formula, symmetry, functional, modulus of rigidity (Hill average) [GPa], Young's modulus (Voigt–Reuss–Hill average) [GPa], C11 [GPa], C12 [GPa], C13 [GPa]
AlGa2Sb3, P3m1, r2SCAN, 33.52, 83.37, 104.3, 32.01, 26.07